Simulation summary

compound & method & remark & adatom migration barrier for hopping in the most favorable direction [eV] & surface exchange barrier [eV] \\
\hline
a single Mo adatom on Cu(111) with Bi in a quarter of its top layer & RPBE & not checked against measurements; the adatom is metastable, as it's lower once it enters or rearranges the surface; functionals disagree on its spin; the added element's arrangement is assumed & 0.467 & 0.689 \\